{"compound": "ZrWC2", "space_group": "P-6m2", "system": "(11-20) surface, 4.6 Å film", "method": "WC", "remark": "doubtful: it includes the strain energy of another functional's geometry", "surface energy per unit area [J/m2]": 2.88}
{"compound": "hafnium titanium oxide (HfTiO₄)", "space_group": "P2₁, monoclinic", "system": "neutral hafnium-site vacancy, 24-atom supercell", "method": "DFT-PBEsol", "remark": "doubtful", "highest spin magnetic moment among all atomic sites [μ_B]": 0.722}